{"formula": "4H-SiC", "case": "complex formed by a vanadium substitutional on silicon and a carbon monovacancy, 4H polytype, charge +1, spin 1, on the hexagonal site of C and the hexagonal site of Si, about C3v symmetry", "xc": "r2SCAN on HSE06 geometries", "total spin population on the C atoms [electrons]": 0.10, "total spin population on the Si atoms [electrons]": 0.28, "total spin population on the V atoms [electrons]": 1.62}